Computed values

When a (001) slab of wolframite-type ZnMoO4 (9.7 Å film) is calculated with r2SCAN+rVV10, the CBM depth below vacuum is 5.00 eV.